HfZrO4 (R-3m), at 6 GPa by DFT (PBEsol) → reciprocal of the direction-averaged inverse hole effective mass 0.700 m_0
gallium telluride, sheet by DFT (r2SCAN) → reciprocal of the direction-averaged inverse hole effective mass 0.338 m_0
orthorhombic NbO5Ta (Pmc2_1), +3% equibiaxial strain in (010), other strain components zero by DFT (r2SCAN) (remark: doubtful) → reciprocal of the direction-averaged inverse hole effective mass 4.934 m_0
monoclinic C10Ge7SiSn2 (C2), +0.75% [100]/[001] shear strain by DFT (PBE) → reciprocal of the direction-averaged inverse hole effective mass 0.364 m_0, strain energy per atom 0.380 meV per atom, shear component of the stress tensor 1.267 GPa
monoclinic GeO6Zr2 (C2), +1% strain applied along the [001] axis by mBJ (remark: doubtful) → reciprocal of the direction-averaged inverse hole effective mass 5.115 m_0
cubic LiLu4S8Sc (F-43m), in the LiLu4AlS8 lattice by LAK → reciprocal of the direction-averaged inverse hole effective mass 0.757 m_0
SiGe (Pm), -0.8% uniaxial strain along [010] by DFT (PBE) (remark: doubtful: the gap is so narrow that the bands may be inverted) → reciprocal of the direction-averaged inverse hole effective mass 0.141 m_0
tetragonal MoO12Te3 (P4/m) by DFT (r2SCAN) (remark: doubtful) → reciprocal of the direction-averaged inverse hole effective mass 1.572 m_0